## V_O near the Al₂O₃/GaAs(001) interface (Ga-terminated GaAs), 0.1 Å into the amorphous Al2O3 from interface 1, the upper cation-terminated (001) face of GaAs against Al2O3
r²SCAN results
remark: one site in one model; one charge is only metastable; the glass itself may hold the carrier; includes a wider rearrangement of the stack; the same calculation in HSE06 missed its lab check
Fermi level position above the GaAs VBM where the stable charge state changes between 0 and -1: 1.64 eV
Fermi level position above the GaAs VBM where the stable charge state changes between 0 and -2: 1.42 eV